ordered AlSb0.5As0.5 [P-4m2], Al-site Sn, ordered compound, μ_i set to the pure elements
functional: rev-vdW-DF2 with HSE06 band edges
remark: not checked against measurements
formation energy with Fermi level in mid gap: 0.92 eV
most stable charge with Fermi level in mid gap: 1 e

monoclinic zirconia, N in an interstitial position, spin magnetic moments of 1 and 0 μB in charge states +2 and +1, respectively
functional: HISS
remark: this method missed its lab check
transition level above valence band (+2/+1): 2.75 eV
transition level below conduction band (+2/+1): 3.38 eV

H-covered Si(001)-2×1 with rebonded SB steps, reaction SiH3(g) + H* → SiH4(g) (abstraction by a radical) at a surface Si atom that is rebonded to a step, 4.73 nm² simulation cell
functional: RPBE//r2SCAN+rVV10
remark: not checked against measurements; the surface has already gained unpaired spins
adsorption energy before reaction (negative if bound): -0.07 eV

2H-molybdenum ditelluride, Mo-site Be
functional: DFT-HSE06
lowest stable charge: -2 e

GaN(0001), with OH on three in four of the top Ga atoms and H2O on the rest, band of the O-H stretch of OH bonded to Ga (2 modes per cell), 1.0 nm² cell
functional: r2SCAN+rVV10
remark: not checked against measurements; the slab has an unscreened polarization field
infrared intensity (per cell, field normal to the surface): 16 km/mol

amorphous indium gallium zinc oxide with an atomic ratio of In:Ga:Zn = 3:1:1, In atom (neighbours O at 2.09, 2.10, 2.28 and 2.29 Å; H at 1.91 Å; nearest metal Ga at 3.19 Å; 1.91 Å from the defect) at an O vacancy holding one H (charge +1; as H on metal; the missing O was bonded to 4 In; nearest metals In at 2.1 Å, In at 2.2 Å, In at 2.6 Å, In at 2.6 Å and In at 3.7 Å)
functional: DFT-r2SCAN
remark: such values missed their lab check, which had only other elements; a learned potential made the glass
quadrupole coupling C_Q of ¹¹⁵In: -276 MHz
field-gradient asymmetry η: 0.78

intermediate in the aqueous cleavage of the Si-C bond of Si(OH)F2-CH2SiH3 (a cluster model of SiC or SiCO) by water (helped by NH3), 3 further explicit waters, etchant at 1 mol/L, associative path; at this point: adduct
functional: B3LYP-D4/C-PCM
Si-C distance (bond to the leaving group): 1.873 Å

amorphous In-Zn oxide (In:Zn = 1:3), Zn atom (bonded to 4 O; 3.71 Å from the defect) at an O vacancy (charge +2; the missing O was bonded to 1 In and 3 Zn; nearest metals Zn at 2.2 Å, Zn at 2.2 Å, In at 2.6 Å, Zn at 2.6 Å and Zn at 3.5 Å)
functional: DFT-r2SCAN
remark: not checked against measurements; a learned potential made the glass; without the cell's charged background, about 0.2 eV higher per unit of positive charge; with the core hole its sign may differ
initial-state Zn 1s binding-energy shift (relative to its element's mean in the defect-free film): 0.19 eV
initial-state Zn 1s binding-energy shift (relative to the same atom without the defect): -0.23 eV

α-alumina [R-3c], Al-site Zr neighboring Al-site Ca, charge +1, spin 1/2, about C1 symmetry, nucleus: O with 3 Al at 1.86 to 1.93 Å, 1 O at 2.12 Å and 1 Ca at 2.13 Å, 2.12 Å from the atom with the most spin
functional: PBEsol on HSE06 geometries
isotropic ¹⁷O hyperfine coupling a: -47.4 MHz
axial ¹⁷O hyperfine coupling b (A∥ = a + 2b): -59.0 MHz
quadrupole coupling eQVzz/h of ¹⁷O: -4.83 MHz
net spin on the atom (in its Voronoi cell): 0.365 electrons

aluminum nitride, Al on the N site, spin magnetic moments of 0 and 1 μB in charge states +4 and +3, respectively
functional: DD-r2SCAN
remark: the same atoms are lower as another defect; one charge is never the lowest (negative U); an unsure charge correction; such values missed their lab check
vertical emission energy if radiative (electron capture at charge +4): 2.44 eV
vertical photoionization energy (electron release from charge +3): 5.17 eV
vertical emission energy if radiative (hole capture at charge +3): 1.48 eV
vertical photoionization energy (hole release from charge +4): 4.21 eV

an extra Y atom in amorphous SiOₓ with x = 1.5, charge 0, mean over cells' lowest sites
functional: DFT-r2SCAN
remark: this method missed its lab check; the glass is a bond-switching model
distance from Y to its nearest atom: 2.04 Å

gas-phase dissociation MoCl4(thf)2⁺ → MoCl3(thf)2⁺ + Cl, thf: tetrahydrofuran
functional: ωB97M-V//ωB97X-D3(BJ)
remark: not checked against measurements; far from the other functionals
dissociation energy at 0 K: 1.58 eV